{"formula": "H at an interstitial site in low-density amorphous InGaZnO4, ρ = 4.75 g cm⁻³", "case": "S6 (168-atom structural model)", "xc": "HISS + transition-state theory with r2SCAN prefactors", "remark": "a learned potential made the glass; the activation energy is too high, to judge by measurements", "activation energy of the defect's diffusivity (charge +1, 100 to 400 °C) [eV]": 1.59, "log10 of the diffusivity's Arrhenius prefactor in cm²/s (charge +1, 100 to 400 °C)": -1.6}